Crystal & Functional & Result \\
\hline
substitutional indium impurity at the a-Ti$_{0.33}$(Si,Ge)0.67-on-Si$_{0.5}$Ge$_{0.5}$ contact (sample 4, atomic plane 3, Si site 1, first shell of 3 Ge and 1 Si) & HSE06 + SOC & bulk-to-site segregation energy -0.8 eV; electron SBH shift 0.364 eV \\
substitutional B on Si site 2 (1 Hf and 3 Si neighbors) in layer 1 of the a-Hf$_{0.50}$Si$_{0.50}$/Si interface (sample 4) & r²SCAN (our DFT code, unrelaxed, k points: 4, spin orbit: False) & bulk-to-site segregation energy -0.66 eV; electron SBH shift 0.053 eV \\
As-doped a-Ti$_{0.62}$Si$_{0.38}$/Si contact (sample 1, dopant on Si site 8 in the film, coordination 6 Ti + 2 Si) & r²SCAN (our DFT code, on VASP's structure, k points: 4) & bulk-to-site segregation energy -0.67 eV; electron SBH shift -0.013 eV \\
a-Ti$_{0.50}$Si$_{0.50}$/Si (contact sample 1, dopant: Ga_Si, plane 3, site 2, NN: 4 Si) & HSE06 + SOC & bulk-to-site segregation energy -0.74 eV; electron SBH shift 0.380 eV \\
substitutional P on Si site 1 (1 Co and 3 Si neighbors) in layer 1 of the a-Co$_{0.50}$Si$_{0.50}$/Si interface (sample 2) & r²SCAN (VASP, relaxed) & bulk-to-site segregation energy -0.92 eV; electron SBH shift -0.200 eV; ΔV on dopant incorporation 0.102 Å3 \\
In dopant occupying Si site 10 in the amorphous Ti$_{0.50}$Si$_{0.50}$ contact film on Si (wide sample 10, neighboring atoms: 4 Ti and 3 Si) & HSE06 (VASP, unrelaxed, spin orbit: False) & bulk-to-site segregation energy -1.91 eV; electron SBH shift 0.009 eV \\
a-Ni$_{0.50}$Si$_{0.50}$/Si contact sample 3 with interstitial As in the film (site 2, neighbors: 1 Ni, 6 Si) & HSE06 + SOC & bulk-to-site segregation energy 0.39 eV; electron SBH shift -0.311 eV \\
As-on-Ge defect in atomic layer 4 (site 6, next to 2 Ge and 2 Si atoms) of the Si$_{0.5}$Ge$_{0.5}$/amorphous Ti$_{0.50}$(Si,Ge)0.50 junction, wide sample 6 & r²SCAN (our DFT code, on VASP's structure) & bulk-to-site segregation energy -0.6 eV; electron SBH shift -0.430 eV \\
selenium dopant occupying germanium site 3, surrounded by 4 Ti and 3 Si, in the film of an a-Ti$_{0.50}$(Si,Ge)0.50-on-Si$_{0.5}$Ge$_{0.5}$ contact (wide sample 3) & HSE06 (VASP, unrelaxed) & bulk-to-site segregation energy -1.53 eV; electron SBH shift -0.049 eV \\
Sn for Si in plane 1 (site 2, with 3 Co and 4 Si as neighbours) at a contact of amorphous Co0.50Si0.50 on Si, sample 1 & r²SCAN (VASP, unrelaxed, spin orbit: False) & bulk-to-site segregation energy 0.42 eV; electron SBH shift -0.01 eV \\
a-Ti$_{0.50}$Si$_{0.50}$/Si (contact sample 20, dopant: B_Si, plane 5, site 2, NN: 4 Si) & r²SCAN (VASP, relaxed, k points: 6) & bulk-to-site segregation energy -0.24 eV; electron SBH shift 1.081 eV; ΔV on dopant incorporation -11.4 Å3 \\
S-doped a-Ti$_{0.62}$(Si,Ge)0.38/Si$_{0.5}$Ge$_{0.5}$ contact stack (sample 4, dopant substituted for Ge at site 6 of the amorphous film, local environment of 7 Ti and 2 Si) & r²SCAN (our DFT code, on VASP's structure) & bulk-to-site segregation energy -2.72 eV; electron SBH shift -0.007 eV \\
substitutional P on Si site 3 (4 Ti and 2 Si neighbors) in layer 1 of the a-Ti$_{0.50}$Si$_{0.50}$/Si interface (sample 7) & r²SCAN (VASP, relaxed, k points: 4) & bulk-to-site segregation energy -1.31 eV; electron SBH shift -0.04 eV; ΔV on dopant incorporation -2.06 Å3 \\
B_Ge at the a-Ti$_{0.33}$(Si,Ge)0.67/Si$_{0.5}$Ge$_{0.5}$ contact (plane 2, site 3, 1 Ge + 3 Si neighbours, sample 1) & r²SCAN (our DFT code, unrelaxed) & bulk-to-site segregation energy -0.1 eV; electron SBH shift 0.563 eV \\